ωB97M-V//ωB97X-D3(BJ) run on reaction InS⁻(g) → In(g) + S⁻(g) (remark: not checked against measurements) finished: dissociation energy at 0 K = 3.53 eV
DFT (r2SCAN) run on amorphous In-Zn oxide (In:Zn = 2:1), In atom (bonded to 5 O; 3.77 Å from the defect) at interstitial H (charge -1; as H on metal; nearest metals In at 1.8 Å, In at 1.9 Å, Zn at 2.9 Å, In at 3.0 Å and Zn at 3.4 Å) (remark: such values missed their lab check, which had only other elements; a learned potential made the glass; usually not the lowest form at this charge) finished: quadrupole coupling C_Q of ¹¹⁵In = 248 MHz, field-gradient asymmetry η = 0.67
r2SCAN on r2SCAN+rVV10 geometries run on CH3-terminated amorphous SiO2 (4.1 Si-CH3 nm⁻²), Al atom (bonded to O and 2 C, and to O of the surface) of intact adsorbed AlMe2(OiPr), coverage 0.69 per nm² (remark: one small patch, and a learned potential made the glass) finished: Bader charge of Al (ground state) = 2.35 e, Bader charge of Al (with the core hole, counting its charge) = 2.56 e, adsorbate's gain of Bader electrons with the core hole (which overstates the charge transfer) = 0.19
DFT (r2SCAN) run on amorphous In-Ga-Zn oxide (In:Ga:Zn = 2:3:1), O atom (neighbours Zn at 1.85 Å (which has 3 O), In at 2.06 Å (4 O), In at 2.10 Å (6 O); 3.24 Å from the defect) at an O vacancy holding one H (charge 0; as H on metal; the missing O was bonded to 1 In and 2 Ga; nearest metals In at 2.0 Å, Zn at 2.2 Å, In at 3.1 Å, Ga at 3.2 Å and Ga at 3.2 Å) (remark: a learned potential made the glass; this form is never the stable one in HSE06) finished: net s spin on the atom (in its PAW sphere) = 0.007 electrons, net p spin on the atom (in its PAW sphere) = 0.050 electrons
rev-vdW-DF2 run on loss of one H atom from adsorbed CH3N(C)CH3 to the Rh(111) surface, leaving CH3N(C)CH2* and H* (remark: this method missed its lab check) finished: activation barrier from the adsorbed reactant = 1.18 eV
transition-state theory on r2SCAN+rVV10 run on hydrogenated a-SiCN containing 39 atom % H (Si36N22C28H54 supercell), reaction Si-H + HBr → Si-Br + H2 of one molecule with one Si-H bond, at one 1.49 Å bond picked as typical, with the attacked Si bonded to 2 H and 2 C, and the leaving H to 1 Si (remark: not checked against measurements; the glass is a bond-switching model; may be several orders of magnitude too high; no tunnelling or back reaction) finished: log10 of the rate constant in s⁻¹ (once the molecule is beside the bond, 25 °C) = -10.4, log10 of the rate per bond in s⁻¹ (in equilibrium with the gas at 1 bar, 25 °C) = -11.5
ωB97X-D3(BJ) run on gaseous RhCp(CO)(CNMe)⁻, doublet, anion of: carbonyl(cyclopentadienyl)(methyl isocyanide)rhodium finished: Hirshfeld charge on the Rh atom = 0.19 e, Hirshfeld charge on the cyclopentadienyl ligand = -0.51 e, Hirshfeld charge on the carbonyl ligand = -0.27 e, Hirshfeld charge on the methyl isocyanide ligand = -0.41 e, Hirshfeld spin population on the Rh atom = 0.30, Hirshfeld spin population on the cyclopentadienyl ligand = 0.12
rev-vdW-DF2 run on SiHN(C(CH3)(NCH(CH3)2))(CH(CH3)2) adsorbed on Ni/Si-terminated NiSi(010) (axes b < a < c) (remark: this method missed its lab check) finished: formation energy (against CH4(g), NH3(g), SiH4(g) and H2(g)) = 4.28 eV
hybrid DFT (HSE06) run on interstitial H near the interface of monoclinic HfO2(001) on amorphous SiO2, 1.5 Å into the amorphous SiO2 from interface 1, bonded to 1 O at charge +1, bonded to 1 Hf + 1 Si at charge -1, Fermi level at the VBM of monoclinic HfO2, against H2 molecules (remark: one site in one model; the H stays a proton, with its electrons on the stack's own atoms; not checked against measurements) finished: formation energy (charge 0) = 1.73 eV
hybrid DFT (HSE06) run on zincblende Si0.5Ge0.5, defect pair of substitutional B on the Ge site and a Si-site vacancy, an ordered alloy, charge -1, spin 1, about C3v symmetry, nucleus: Si with 4 Ge at 2.40 to 2.41 Å, 6.2 Å from the atom with the most spin, mean of 6 alike (remark: the ground state is unsure) finished: net spin on the atom (in its Voronoi cell) = 0.018 electrons, net s spin on the atom (in its PAW sphere) = 0.001 electrons, net p spin on the atom (in its PAW sphere) = 0.007 electrons
hybrid DFT (HSE06) run on hydrogen interstitial near the heterointerface of an amorphous Al2O3 film on amorphous InGaZn4O7, 6.9 Å into the amorphous InGaZn4O7 from interface 2, bonded to 1 O at charge +1, bonded to 1 In + 1 Zn at charge -1 (remark: one site in one model; one charge is only metastable; the glass itself may hold the carrier; includes a wider rearrangement of the stack; this method missed its lab check; includes rebonding) finished: mass-weighted displacement ΔQ between the charge states (+1/-1) = 12.7 amu^½ Å
harmonic transition-state theory on r2SCAN+rVV10//rev-vdW-DF2 run on reaction TaF2* + H* → TaF* + HF* on Si-terminated TaSi2(10-12) (remark: the same calculation in rev-vdW-DF2 missed its lab check on barriers; the saddle is only one stage's, and another may be higher; DFT didn't follow the whole path) finished: log10 of the forward rate constant in s⁻¹ (200 °C, per site at unit coverages) = -3.6, log10 of the forward rate constant in s⁻¹ (300 °C, per site at unit coverages) = -0.7, log10 of the forward rate constant in s⁻¹ (400 °C, per site at unit coverages) = 1.4, log10 of the backward rate constant in s⁻¹ (300 °C, per site at unit coverages) = 10.3
r2SCAN+rVV10 run on Al2O3(0001) (α phase, clean surface), etch step PF3(g) → F (on 1 Al) + PF2 (on 1 Al and 1 O) (PF3 breaking its P-F bond), 1.37 nm² cell (remark: not checked against measurements) finished: activation barrier (from the adsorbed state) = 0.30 eV, transition-state energy (relative to the separated reactants) = -0.53 eV, reverse barrier = 1.54 eV
DFT (r2SCAN) run on alpha-quartz GeO2 in P3121, substitutional Zn on the Ge site (remark: the spin is unsure; this charge state isn't settled) finished: local moment on the Zn atom (charge 0, in its PAW sphere) = 0.18 μB
transition-state theory on r2SCAN+rVV10 run on W (110), bare, reaction ZrCp(NMe2)3 → C11H22N3Zr* + H* (by C-H scission; ZrCp(NMe2)3 = (cyclopentadienyl)tris(dimethylamido)zirconium), 1.13 nm² cell, gas at 10 Pa (remark: this method missed its lab check on sticking probabilities; assumes that the H is carried off; crowded by its periodic images; the adsorbed molecule has a nearly broken bond) finished: log10 of the net rate per site in s⁻¹, ignoring competing reactions (150 °C) = 1.5, log10 of the net rate per site in s⁻¹, ignoring competing reactions (250 °C) = 3.3, log10 of the net rate per site in s⁻¹, ignoring competing reactions (350 °C) = 4.0, log10 of the net rate per site in s⁻¹, ignoring competing reactions (450 °C) = 4.0
ωB97M-V//ωB97X-D3(BJ) run on the gas-phase dissociative electron attachment e⁻ + SnMeI → SnMe⁻ + I (remark: not checked against measurements) finished: thermochemical threshold energy at 0 K = 1.88 eV
harmonic transition-state theory on optB88-vdW//rev-vdW-DF2 run on reaction Al(CH3)2* + TiBr4* → Al(CH3)2Br* + TiBr3* on the Al-terminated Al3Ti(110) surface (remark: the same calculation in rev-vdW-DF2 missed its lab check on barriers; the program warned about an electronic state; further bonds break past the saddle) finished: log10 of the forward rate constant in s⁻¹ (200 °C, per site at unit coverages) = 8.8, log10 of the forward rate constant in s⁻¹ (300 °C, per site at unit coverages) = 9.4, log10 of the forward rate constant in s⁻¹ (400 °C, per site at unit coverages) = 9.8
DFT (r2SCAN) run on 4H-SiC in P63mc, vanadium (V, which isn't a vacancy) on Si's site next to interstitial F, 4H polytype, charge +1, Cs symmetry, atom: the defect's F, with 1 C and 1 V as neighbours (remark: further local modes may be missing) finished: on-site force constant (stiffest axis, with all other atoms held) = 42.1 eV/Å², on-site force constant (middle axis, with all other atoms held) = 4.27 eV/Å², on-site force constant (softest axis, with all other atoms held) = 2.12 eV/Å²
DD-RSH-CAM run on cubic BAs in F-43m, substitutional Ni on the B site finished: distance from the Ni atom to its nearest neighbour, As (charge +1) = 2.26 Å, displacement of the Ni atom from the lattice site (charge +1) = 0.14 Å, distance from the Ni atom to its nearest neighbour, As (charge 0) = 2.23 Å, displacement of the Ni atom from the lattice site (charge 0) = 0.17 Å, distance from the Ni atom to its nearest neighbour, As (charge -1) = 2.23 Å, displacement of the Ni atom from the lattice site (charge -1) = 0.16 Å
DFT (r2SCAN) run on a-In–Ga–Zn–O with cation ratio In:Ga:Zn = 4:2:3, Zn atom (bonded to 4 O; 2.52 Å from the defect) at interstitial H (charge +1; as a hydroxyl; nearest metals Zn at 2.5 Å, In at 2.6 Å, In at 2.9 Å, In at 3.1 Å and Ga at 3.2 Å) (remark: such values missed their lab check; a learned potential made the glass) finished: quadrupole coupling C_Q of ⁶⁷Zn = -20.0 MHz, field-gradient asymmetry η = 0.81
r2SCAN on r2SCAN+rVV10 geometries run on amorphous HfO2 with 6.7 OH groups/nm², intact adsorbed SiH3(NiPr2), coverage 0.84 per nm² (remark: one small patch, and a learned potential made the glass) finished: shift of the vacuum level by the adsorbate (relative to the adsorbate-free surface) = -0.34 eV
hybrid DFT (HSE06) run on diamond cubic Si in Fd-3m, Tl on Si's site, charge 0, spin 1/2, about C3v symmetry, nucleus: Si with 4 Si at 2.35 to 2.36 Å, 5.82 Å from the atom with the most spin, mean of 3 alike (remark: probably depends on the cell's size; the isotropic part lacks core polarization) finished: principal ²⁹Si hyperfine value (smallest in size) = -0.90 MHz, principal ²⁹Si hyperfine value (middle in size) = -1.15 MHz, principal ²⁹Si hyperfine value (largest in size) = -6.30 MHz
LAK with a full core hole on r2SCAN geometries run on a-InGaZnO4 obtained at a quenching rate of 3 K ps⁻¹, O atom (neighbours Zn at 1.91 Å (which has 4 O), Ga at 1.92 Å (5 O), In at 2.13 Å (6 O)), defect-free, quenched sample 2, 1 eV broadening, energy scale calibrated to ZnO's measured peak (remark: such values missed their lab check; a learned potential made the glass) finished: onset of the O K-edge absorption (where the cross-section reaches 0.25 Mb) = 531.98 eV, centroid of the O K-edge absorption (over 528 to 548 eV) = 538.38 eV, peak energy of the O K-edge absorption (1st of 3 peaks) = 534.1 eV, peak energy of the O K-edge absorption (2nd of 3 peaks) = 536.3 eV, peak energy of the O K-edge absorption (3rd of 3 peaks) = 540.7 eV
r2SCAN on HSE06 geometries run on rutile SnO2, substitutional N on the O site, charge +3, spin 1, about C1 symmetry, nucleus: Sn with 6 O at 1.98 to 2.31 Å, 2.99 Å from the atom with the most spin (remark: this charge is never the stable one) finished: net spin on the atom (in its Voronoi cell) = 0.013 electrons
PBE0-D3(BJ)/SMD//B3LYP-D4 run on aqueous cleavage of the Zn-O bond of Zn(OH)(H2O)2-OZn(OH)(H2O)2 (a cluster model of an oxide of In, Ga, Zn or Sn, such as IGZO or ITO) by Cl⁻, 3 further explicit waters, etchant at 1 mol/L, an alternative to the lowest path found, a path on which the metal first binds the new group (remark: this method missed its lab check; rough, as a constrained structure stands in for a saddle; the metal has fewer neighbors than in many solids, so may react far more easily than its film; the metal may hold too few waters; ωB97M-V's barriers on metals are below measured ones; forms with a further bridge, which can be much lower, were left out) finished: Gibbs energy barrier at 25 °C (largest rise from the reactants or any minimum reached first) = 49.5 kJ/mol
RPBE on rescaled r2SCAN geometries run on MoP in P-6m2, free-standing 0.44 nm diameter [10-10] nanowire, 6 atoms per repeat, as Mo3P3, 300 K, current along the wire (remark: not checked against measurements; partly reconstructed from the ideal cut) finished: ballistic conductance = 0.996 G₀, ballistic conductance per cross-sectional area = 0.494 ×10¹⁵ S/m², ratio to the bulk's ballistic conductance per area = 0.827, ratio to the bulk's conductivity (at the same constant relaxation time) = 0.440, share of the ballistic conductance in the majority spin channel = 100 %
DFT (r2SCAN) run on regular Si-O bond near the interface of Si4O5N2 on Si(001), 0.7 Å into the Si from interface 1, total charge 0, reaction: Si-O + H2 → Si-H + H-O (remark: one path at one site in one model; not checked against measurements) finished: forward barrier = 1.21 eV, reverse barrier = 1.24 eV, reaction energy (final less initial state) = -0.03 eV
harmonic transition-state theory on r2SCAN+rVV10//rev-vdW-DF2 run on step in which adsorbed BH3 and adsorbed F react to give adsorbed BH2 and adsorbed HF on Mo(110) (remark: the same calculation in rev-vdW-DF2 missed its lab check on barriers) finished: log10 of the forward rate constant in s⁻¹ (200 °C, per site at unit coverages) = -4.5, log10 of the forward rate constant in s⁻¹ (300 °C, per site at unit coverages) = -1.2, log10 of the forward rate constant in s⁻¹ (400 °C, per site at unit coverages) = 1.1, log10 of the backward rate constant in s⁻¹ (300 °C, per site at unit coverages) = 10.6
ωB97M-V//ωB97X-D3(BJ) run on gaseous AlH(NHMe), name: hydrido(methylamido)aluminium finished: Al 3p share of the orbital emptied by vertical ionization = 46 %, Al 3s share of the orbital emptied by vertical ionization = 31 %, H 1s share of the orbital emptied by vertical ionization = 11 %, share of the orbital emptied by vertical ionization that lies outside the free atoms' occupied shells = 6 %, root-mean-square radius of the orbital emptied by vertical ionization = 1.7 Å
CCSD(T)//ωB97X-D3(BJ) run on gaseous ReH4, name: rhenium tetrahydride (remark: not checked against measurements) finished: vertical ionization energy = 8.12 eV, adiabatic ionization energy = 8.16 eV, vertical electron affinity = 1.34 eV, adiabatic electron affinity = 1.55 eV, anion vertical detachment energy = 3.16 eV
rev-vdW-DF2 with HSE06 band edges run on InSb-I, substitutional Co on the In site, with the pure elements as reservoirs (remark: an unsure finite-size correction; not checked against measurements) finished: formation energy with Fermi level in mid gap = 1.60 eV, most stable charge with Fermi level in mid gap = -1 e
one-shot HSE06 on r2SCAN+rVV10 orbitals and geometries run on unsupported (001) nanosheet comprising 6 cationic layers of orthorhombic Pca21-ZrO2, polar axis c, at +1.5% biaxial strain, bare, faces named by its polarization as cut (remark: not checked against measurements; the film left that phase as it relaxed, and what it became depends on the search; the k-mesh can miss a band edge) finished: ionisation energy (polarization's positive face) = 8.32 eV, ionisation energy (polarization's negative face) = 8.33 eV, electron affinity (polarization's positive face) = 3.16 eV, electron affinity (polarization's negative face) = 3.17 eV, theoretical band gap (counting any surface states) = 5.16 eV